Task: estimate the r2SCAN meta-GGA result for an O atom (bonded to 2 Ga and 1 Zn; 3.13 Å from the defect) at interstitial H (charge -1; as a hydroxyl; nearest metals Ga at 2.5 Å, Zn at 2.6 Å, Zn at 2.8 Å, Zn at 2.8 Å and Ga at 3.1 Å) in amorphous ternary oxide containing gallium and zinc in a mole ratio of 1 to 1 (remark: not checked against measurements; a learned potential made the glass; metals trap two of the electrons; includes a lasting rearrangement of the glass; without the cell's charged background, about 0.2 eV higher per unit of positive charge; with the core hole its sign may differ).
Answer: initial-state O 1s binding-energy shift (relative to its element's mean in the defect-free film) -0.30 eV and initial-state O 1s binding-energy shift (relative to the same atom without the defect) -0.05 eV

Q: What does r2SCAN meta-GGA give for an O atom (bonded to 4 Ga; to 3 Ga without the defect; 3.81 Å from the defect) at an O vacancy holding one H (charge -1; as H on metal; the missing O was bonded to 1 In, 1 Ga and 2 Zn; nearest metals Zn at 1.9 Å, Zn at 2.0 Å, Ga at 2.2 Å, In at 2.2 Å and Ga at 3.4 Å) in amorphous In-Ga-Zn-O (In:Ga:Zn = 1:4:1) (remark: not checked against measurements; a learned potential made the glass; metals trap two of the electrons, and in HSE06 such forms are almost never as stable as charge +1; includes a lasting rearrangement of the glass; without the cell's charged background, about 0.2 eV higher per unit of positive charge; with the core hole its sign may differ)?
A: The initial-state O 1s binding-energy shift (relative to its element's mean in the defect-free film) is 0.26 eV and the initial-state O 1s binding-energy shift (relative to the same atom without the defect) is -0.08 eV.

Task: estimate the r2SCAN meta-GGA result for an O atom (bonded to 3 In and 1 Zn; 2.95 Å from the defect) at interstitial H (charge +1; as a hydroxyl; nearest metals In at 2.6 Å, Zn at 2.6 Å, In at 2.7 Å, In at 2.7 Å and In at 3.0 Å) in amorphous ternary oxide containing indium and zinc in a mole ratio of 2 to 1 (remark: not checked against measurements; a learned potential made the glass; includes a lasting rearrangement of the glass; without the cell's charged background, about 0.2 eV higher per unit of positive charge; with the core hole its sign may differ).
Answer: initial-state O 1s binding-energy shift (relative to its element's mean in the defect-free film) 0.40 eV and initial-state O 1s binding-energy shift (relative to the same atom without the defect) 0.08 eV

Q: What does r2SCAN meta-GGA give for an O atom (bonded to 2 Ga and 1 Zn; 2.91 Å from the defect) at an O vacancy (charge 0; the missing O was bonded to 2 Ga and 1 Zn; nearest metals Ga at 1.6 Å, Ga at 1.7 Å, Zn at 2.6 Å, Ga at 3.0 Å and Ga at 3.3 Å) in amorphous ternary oxide containing gallium and zinc in a mole ratio of 5 to 1 (remark: not checked against measurements; a learned potential made the glass; with the core hole its sign may differ)?
A: The initial-state O 1s binding-energy shift (relative to its element's mean in the defect-free film) is 0.20 eV and the initial-state O 1s binding-energy shift (relative to the same atom without the defect) is 0.34 eV.

Task: estimate the r2SCAN meta-GGA result for an O atom (bonded to 1 In, 1 Ga and 2 Zn; 2.47 Å from the defect) at an O vacancy holding one H (charge -1; as H on metal; the missing O was bonded to 1 Ga and 3 Zn; nearest metals Zn at 1.6 Å, Zn at 1.8 Å, Ga at 1.9 Å, Zn at 2.0 Å and In at 3.4 Å) in amorphous form of InGaZnO4 (remark: not checked against measurements; a learned potential made the glass; metals trap two of the electrons, and in HSE06 such forms are almost never as stable as charge +1; without the cell's charged background, about 0.2 eV higher per unit of positive charge; with the core hole its sign may differ).
Answer: initial-state O 1s binding-energy shift (relative to its element's mean in the defect-free film) 0.60 eV and initial-state O 1s binding-energy shift (relative to the same atom without the defect) -0.11 eV

Q: What does r2SCAN meta-GGA give for an O atom (bonded to 3 In and 1 Ga; 3.65 Å from the defect) at an O vacancy (charge +2; the missing O was bonded to 4 In; nearest metals In at 2.1 Å, In at 2.2 Å, In at 2.5 Å, In at 2.7 Å and In at 3.0 Å) in amorphous In-Ga-Zn-O (In:Ga:Zn = 10:1:1) (remark: not checked against measurements; a learned potential made the glass; includes a lasting rearrangement of the glass; without the cell's charged background, about 0.2 eV higher per unit of positive charge; with the core hole its sign may differ)?
A: The initial-state O 1s binding-energy shift (relative to its element's mean in the defect-free film) is 0.58 eV and the initial-state O 1s binding-energy shift (relative to the same atom without the defect) is 0.13 eV.

Q: What does r2SCAN meta-GGA give for an O atom (bonded to 1 Ga and 2 Zn; 3.80 Å from the defect) at an O vacancy (charge 0; the missing O was bonded to 2 In and 1 Ga; nearest metals In at 1.7 Å, In at 1.9 Å, Ga at 2.6 Å, Ga at 3.1 Å and Ga at 3.4 Å) in amorphous In-Ga-Zn-O (In:Ga:Zn = 3:2:1) (remark: not checked against measurements; a learned potential made the glass; with the core hole its sign may differ)?
A: The initial-state O 1s binding-energy shift (relative to its element's mean in the defect-free film) is -0.25 eV and the initial-state O 1s binding-energy shift (relative to the same atom without the defect) is -0.05 eV.

Q: What does r2SCAN meta-GGA give for an O atom (bonded to 2 In and 1 Zn; 3.46 Å from the defect) at an O vacancy (charge +2; the missing O was bonded to 4 In; nearest metals In at 2.3 Å, In at 2.7 Å, In at 2.7 Å, In at 2.8 Å and In at 3.4 Å) in amorphous ternary oxide containing indium and zinc in a mole ratio of 5 to 1 (remark: not checked against measurements; a learned potential made the glass; without the cell's charged background, about 0.2 eV higher per unit of positive charge; with the core hole its sign may differ)?
A: The initial-state O 1s binding-energy shift (relative to its element's mean in the defect-free film) is 0.41 eV and the initial-state O 1s binding-energy shift (relative to the same atom without the defect) is 0.02 eV.

Task: estimate the r2SCAN meta-GGA result for an O atom (bonded to 3 In and 1 Ga; 3.00 Å from the defect) at interstitial H (charge -1; as a hydroxyl; nearest metals In at 2.4 Å, Ga at 2.6 Å, In at 2.8 Å, Ga at 3.1 Å and Ga at 3.3 Å) in amorphous ternary oxide containing indium and gallium in a mole ratio of 1 to 1 (remark: not checked against measurements; a learned potential made the glass; metals trap two of the electrons, and in HSE06 such forms are almost never as stable as charge +1; without the cell's charged background, about 0.2 eV higher per unit of positive charge; with the core hole its sign may differ).
Answer: initial-state O 1s binding-energy shift (relative to its element's mean in the defect-free film) -0.01 eV and initial-state O 1s binding-energy shift (relative to the same atom without the defect) 0.08 eV

Task: estimate the r2SCAN meta-GGA result for an O atom (bonded to 4 Zn; 2.72 Å from the defect) at interstitial H (charge -1; as H on metal; nearest metals Zn at 1.6 Å, Zn at 1.6 Å, Zn at 2.8 Å, Zn at 2.9 Å and Zn at 3.2 Å) in amorphous ternary oxide containing gallium and zinc in a mole ratio of 1 to 5 (remark: not checked against measurements; a learned potential made the glass; usually not the lowest form at this charge; includes a lasting rearrangement of the glass; without the cell's charged background, about 0.2 eV higher per unit of positive charge; with the core hole its sign may differ).
Answer: initial-state O 1s binding-energy shift (relative to its element's mean in the defect-free film) -0.19 eV and initial-state O 1s binding-energy shift (relative to the same atom without the defect) -0.10 eV

Q: What does r2SCAN meta-GGA give for an O atom (bonded to 2 In and 2 Zn; 3.10 Å from the defect) at an O vacancy holding two H (charge 0; as two H on metals; the missing O was bonded to 3 In and 1 Zn; nearest metals In at 2.1 Å, In at 2.1 Å, Zn at 2.3 Å, In at 2.5 Å and Zn at 2.9 Å) in amorphous In-Ga-Zn-O (In:Ga:Zn = 3:1:1) (remark: not checked against measurements; a learned potential made the glass; with the core hole its sign may differ)?
A: The initial-state O 1s binding-energy shift (relative to its element's mean in the defect-free film) is 0.41 eV and the initial-state O 1s binding-energy shift (relative to the same atom without the defect) is 0.06 eV.

Task: estimate the r2SCAN meta-GGA result for an O atom (bonded to 2 In and 1 Ga; 3.54 Å from the defect) at an O vacancy holding two H (charge +2; as one H on metal and a hydroxyl; the missing O was bonded to 1 In and 2 Ga; nearest metals Ga at 1.8 Å, Ga at 1.9 Å, In at 2.5 Å, Ga at 3.2 Å and Ga at 3.6 Å) in amorphous ternary oxide containing indium and gallium in a mole ratio of 1 to 5 (remark: not checked against measurements; a learned potential made the glass; without the cell's charged background, about 0.2 eV higher per unit of positive charge; with the core hole its sign may differ).
Answer: initial-state O 1s binding-energy shift (relative to its element's mean in the defect-free film) -0.20 eV and initial-state O 1s binding-energy shift (relative to the same atom without the defect) 0.24 eV

Task: estimate the r2SCAN meta-GGA result for an O atom (neighbours Ga at 1.86 Å (which has 4 O), Ga at 1.87 Å (4 O), Ga at 1.88 Å (4 O)) in amorphous ternary oxide containing gallium and zinc in a mole ratio of 2 to 1 (defect-free quenched configuration #8) (remark: not checked against measurements; a learned potential made the glass).
Answer: initial-state O 1s binding-energy shift (relative to its element's mean in the defect-free film) 0.62 eV

Task: estimate the r2SCAN meta-GGA result for an O atom (bonded to 3 In; 2.52 Å from the defect) at interstitial H (charge +1; as a hydroxyl; nearest metals In at 2.4 Å, In at 2.6 Å, In at 2.6 Å, In at 2.8 Å and In at 2.9 Å) in amorphous ternary oxide containing indium and gallium in a mole ratio of 3 to 1 (remark: not checked against measurements; a learned potential made the glass; without the cell's charged background, about 0.2 eV higher per unit of positive charge; with the core hole its sign may differ).
Answer: initial-state O 1s binding-energy shift (relative to its element's mean in the defect-free film) -0.09 eV and initial-state O 1s binding-energy shift (relative to the same atom without the defect) 0.08 eV

Q: What does r2SCAN meta-GGA give for an O atom (bonded to 3 In and 1 Ga; 3.12 Å from the defect) at interstitial H (charge +1; as a hydroxyl; nearest metals In at 2.6 Å, Zn at 2.7 Å, In at 2.8 Å, In at 2.8 Å and Ga at 2.9 Å) in amorphous In-Ga-Zn-O (In:Ga:Zn = 5:1:6) (remark: not checked against measurements; a learned potential made the glass; without the cell's charged background, about 0.2 eV higher per unit of positive charge; with the core hole its sign may differ)?
A: The initial-state O 1s binding-energy shift (relative to its element's mean in the defect-free film) is 0.42 eV and the initial-state O 1s binding-energy shift (relative to the same atom without the defect) is 0.06 eV.

Q: What does r2SCAN meta-GGA give for an O atom (bonded to 2 Ga and 1 Zn; 3.09 Å from the defect) at an O vacancy with one H 2.8 Å away (charge -1; as H on metal; the missing O was bonded to 3 Ga; the metals nearest to the vacant site are Ga at 1.5 Å, Ga at 1.6 Å, Ga at 2.5 Å, Zn at 3.3 Å and Zn at 3.7 Å) in amorphous ternary oxide containing gallium and zinc in a mole ratio of 1 to 2 (remark: not checked against measurements; a learned potential made the glass; metals trap two of the electrons, and in HSE06 such forms are almost never as stable as charge +1; without the cell's charged background, about 0.2 eV higher per unit of positive charge; with the core hole its sign may differ)?
A: The initial-state O 1s binding-energy shift (relative to its element's mean in the defect-free film) is 0.03 eV and the initial-state O 1s binding-energy shift (relative to the same atom without the defect) is 0.00 eV.